DFT results

a-Al2O3 (7.2 OH/nm²), butyltrihydroxysilane adsorbed, 1.11 nm² cell; HSE06-D3(BJ)//r2SCAN+rVV10 (remark: not checked against measurements; one patch of a glass that a learned potential made; the slab has a lower form); energy change on adsorption of the intact molecule (negative if bound) -2.05 eV
clean (0001) surface of ruthenium, bis(ethylcyclopentadienyl)ruthenium adsorbed on a full inhibitor layer of chlorotrimethylsilane (bound by SiMe3Cl → SiC3H8Cl* + ½ H2; 1.9 per nm²), 1.57 nm² cell; r2SCAN+rVV10 (remark: not checked against measurements); energy change on adsorption of the intact molecule (negative if bound) -1.07 eV
SiOCH model surface of methylated a-SiO2 (2.8 Si-CH3/nm², 1.4 OH/nm²), H2 adsorbed on a full inhibitor layer of butyl(dimethylamino)dimethylsilane (bound by SiMe2(nBu)(NMe2) + H* → SiC6H15* + C2H7N; 0.7 per nm²), 1.45 nm² cell; HSE06-D3(BJ)//r2SCAN+rVV10 (remark: r2SCAN+rVV10 missed its lab check on layers' densities and losses; one patch of a glass that a learned potential made; the slab may have a lower form); energy change on adsorption of the intact molecule (negative if bound) -0.05 eV
a-Si3N4 with 4.3 NH2/nm² and 4.3 NH/nm², (1-ethyl-1,4-cyclohexadiene)(ethylbenzene)ruthenium adsorbed on a full inhibitor layer of acetylacetone (enol) (bound by Hacac + NH2* → C5H7O2* + NH3; 3.4 per nm²), less one molecule per cell,, 1.16 nm² cell; r2SCAN+rVV10 (remark: not checked against measurements; one patch of a glass that a learned potential made; the slab has a lower form); energy change on adsorption of the intact molecule (negative if bound) -0.85 eV
clean (100) surface of TiN, bis(ethylcyclopentadienyl)ruthenium adsorbed on a full inhibitor layer of hexafluoroacetylacetone (enol) (bound by Hhfac → C5HO2F6* + ½ H2; 2.8 per nm²), 1.78 nm² cell; r2SCAN+rVV10 (remark: not checked against measurements; its electronic state is in doubt); energy change on adsorption of the intact molecule (negative if bound) -0.64 eV
clean (111) surface of copper, HfCl4 adsorbed on a full inhibitor layer of butyl(dimethylamino)dimethylsilane (bound by SiMe2(nBu)(NMe2) → SiC8H20N* + ½ H2; 1.3 per nm²), 1.48 nm² cell; r2SCAN+rVV10 (remark: not checked against measurements; it binds more strongly between the inhibitors); energy change on adsorption of the intact molecule (negative if bound) -0.56 eV
clean (110) surface of tungsten, bis(tert-butylimido)bis(dimethylamido)molybdenum adsorbed on a full inhibitor layer of butanethiol (bound by BuSH → C4H9* + S* + ½ H2; 2.7 per nm²), 1.48 nm² cell; rev-vdW-DF2//r2SCAN+rVV10 (remark: not checked against measurements; the inhibitors move aside, over an unknown barrier); energy change on adsorption of the intact molecule (negative if bound) -0.74 eV
clean (110) surface of molybdenum, MoO2Br2 adsorbed on a full inhibitor layer of acetylacetone (enol) (bound by Hacac → C5H7O2* + ½ H2; 3.3 per nm²), less one molecule per cell,, 1.54 nm² cell; r2SCAN+rVV10 (remark: not checked against measurements); energy change on adsorption of the intact molecule (negative if bound) -4.72 eV